Simulation summary

r2SCAN+rVV10 run on triclinic C12H11F3N6 (P-1) finished: mean Bader basin volume (C) = 8.9 Å³, mean Bader basin volume (H) = 6.2 Å³, mean Bader basin volume (N) = 17.0 Å³, mean Bader basin volume (F) = 15.0 Å³
r2SCAN meta-GGA run on cuspidine-type Nd4Ga2O9 finished: electron density of states mass = 0.49 m_e, effective density of conduction states at 300 K = 8.5e+18 per cm³, distance to the next conduction band = 0.86 eV, hole mass = 6.6 m_e, hole density of states mass = 6.0 m_e, effective density of valence states at 300 K = 3.7e+20 per cm³
r2SCAN+rVV10 run on Tl2PbHgI6 (P1) finished: mean Bader basin volume (Tl) = 35.6 Å³, mean Bader basin volume (Pb) = 27.3 Å³, mean Bader basin volume (Hg) = 25.8 Å³, mean Bader basin volume (I) = 49.4 Å³
r2SCAN meta-GGA run on cubic Sc-Co-Al compound Sc4CoAl (F-43m) finished: elastic constant (C11) = 120 GPa, elastic constant (C12) = 55.7 GPa, elastic constant (C44) = 30.4 GPa